DFT results

amorphous SrTiO3, reaction Sr-O + H2 → Sr-H + H-O of one molecule with one Sr-O bond, at one 2.55 Å bond picked for a low transition state, with the attacked Sr bonded to 8 O, and the leaving O to 2 Ti and 2 Sr at angles of 99°, 118° and 155° to the bond by r2SCAN+rVV10 (remark: a learned potential made the glass; other bonds change too) => ΔE_ZPE (free gas + empty glass → pre-reactive complex) 0.19 eV
diffusion of the interstitial F along the Σ3 (112)[11̄0] symmetric tilt grain boundary in CsCl-type RuAl by GGA-PBEsol (remark: not checked against measurements) => energy of the defect at the boundary minus that of the same defect in bulk RuAl -1.29 eV
surface-fluorinated monoclinic ZrO₂(1̄11) (F coverage: 18.0 atoms/nm²), reaction Zr* + 4 F* + 2 Si(CH3)3(OCH3)(g) → Zr vacancy + ZrF2(OCH3)2(g) + 2 SiF(CH3)3(g) at a top Zr atom (originally bonded to 6 F; already out on the surface, 6.4 Å from its lattice site), with surface reconstruction, 1.33 nm² surface cell by rev-vdW-DF2//r2SCAN+rVV10 (remark: r2SCAN+rVV10 missed its lab check on which materials etch; the surface has many rebuilt forms, and lower ones may exist; the surface is metastable, as it has a lower form) => ΔE_rxn per atom removed (overall reaction) 1.77 eV
amorphous indium gallium zinc oxide with an atomic ratio of In:Ga:Zn = 4:1:1, O atom (neighbours Zn at 1.97 Å (which has 4 O), In at 2.09 Å (5 O), In at 2.09 Å (3 O); 3.5 Å from the defect) at an O vacancy with one H 4.2 Å away (charge 0; as H on metal; the missing O was bonded to 1 In and 2 Ga; the metals nearest to the vacant site are In at 1.9 Å, Zn at 2.0 Å, In at 2.4 Å, In at 2.5 Å and Ga at 3.4 Å) by LAK on r2SCAN geometries (remark: not checked against measurements; a learned potential made the glass; the structure isn't a minimum in HSE06; this form is never the stable one in HSE06) => isotropic component of the ¹⁷O hyperfine tensor -37.3 MHz, smallest-magnitude ¹⁷O A-tensor principal component -25.3 MHz, intermediate-magnitude principal value of the ¹⁷O hyperfine tensor -25.9 MHz, ¹⁷O hyperfine coupling Azz (largest-magnitude principal value) -60.6 MHz
bare Ru(0001), ordered monolayer of the phosphonic acid C12H27O3P (R-PO(OH)2 → RPO3H* + ½ H2, R = dodecyl), 3.97 molecules per nm², 1 per cell by BEEF-vdW on rev-vdW-DF2 geometries (remark: this kind of calculation missed its lab check; such changes were mostly too negative) => Φ_coated − Φ_uncoated -2.38 eV
diamond (space group Fd-3m) doped with 3.12 at.% substitutional silicon on carbon sites (5.5×10²¹ atoms/cm³), periodic dopants in charge state q = 0, undoped lattice parameters from r2SCAN, w/o SOC by TASK on r2SCAN geometries (remark: not checked against measurements) => change in VBM energy due to doping, with the host atom cores as reference 0.222 eV, spectral weight retained by the valence band edge 92 %, Si contribution to the valence band maximum 5.4 %, doping-induced conduction band edge shift (aligned at the host cores) -0.044 eV, spectral weight retained by the conduction band edge 95 %, projection of the CBM state onto Si 7.8 %
clean TiN(100) slab, surface Ti atom (bonded to 5 N, and to Cl of the adsorbate; 0.1 Å below the adsorbate-free surface's top heavy atom; one of 3 alike) beside reacted SiMeCl3 (split into CH3Cl2Si (on Ti) and Cl (on Ti)), 0.86 nm⁻² coverage by PBEsol ΔSCF on r2SCAN+rVV10 geometries (remark: its lab check passed, but had no case like this; other products may be lower) => ΔEB(Ti 2p3/2) relative to the substrate line 0.20 eV
rutile GeO₂, cadmium substituting for germanium by r²SCAN => shortest Cd–O bond length, q = 0 2.04 angstrom, cadmium displacement from the lattice site in the 0 charge state 0.00 angstrom, shortest Cd–O bond length, q = -1 2.06 angstrom, cadmium displacement from the lattice site in the -1 charge state 0.00 angstrom, shortest Cd–O bond length, q = -2 2.09 angstrom, cadmium displacement from the lattice site in the -2 charge state 0.01 angstrom
the reaction Si3H8* + Cl* → SiH3SiH2SiH2* + HCl* on Ru/Si-terminated CsCl-type RuSi(110) precovered with 7.2 Cl per nm², 0.97 nm² cell by harmonic transition-state theory on optB88-vdW//rev-vdW-DF2 (remark: the same calculation in rev-vdW-DF2 missed its lab check on clean surfaces' barriers; the surface itself rearranges; the layer rearranges into a higher form than its reference, and a lower one may exist; it may split as it lands; the barrier may be too high, as the path starts above the reactants' lowest state; the barrier may be too low, as DFT didn't follow the whole path) => log10 of the site-normalized forward rate constant in s⁻¹ at unit coverages, 200 °C -11.7, log10 of the site-normalized forward rate constant in s⁻¹ at unit coverages, 300 °C -7.2, log10 of the site-normalized forward rate constant in s⁻¹ at unit coverages, 400 °C -4.1
Ti(CH3)2Cp2 adsorbed on Si/Ti-terminated Ti5Si3(0001) by optB88-vdW//rev-vdW-DF2 (remark: the same calculation in rev-vdW-DF2 missed its lab check on binding energies; the program warned about an electronic state) => adsorption free energy in the harmonic approximation at 200 °C and 10 Pa -0.46 eV, adsorption free energy in the harmonic approximation at 300 °C and 10 Pa -0.17 eV, adsorption free energy in the harmonic approximation at 400 °C and 10 Pa 0.11 eV
interstitial Zn in amorphous Ta₃₉Al₁₄N₄₇, inserted into the largest voids, then relaxed, average over sites by r²SCAN (remark: not checked against measurements; a learned potential made the glass; the glass settled further at some sites) => solution energy with bulk zinc as the reference state 1.82 eV
amorphous InZnO_x (In/Zn = 1/2), O atom (bonded to 1 In and 3 Zn; 2.65 Å from the defect) at an O vacancy holding one H (charge -1; as H on metal; the missing O was bonded to 5 Zn; nearest metals Zn at 1.8 Å, Zn at 1.9 Å, Zn at 2.1 Å, Zn at 2.2 Å and Zn at 2.3 Å) by r²SCAN (remark: such values missed their lab check; a learned potential made the glass; it may ionize in a larger cell; metals trap two of the electrons, and in HSE06 such forms are almost never as stable as charge +1) => ¹⁷O C_Q 1.93 MHz, η (EFG) 0.54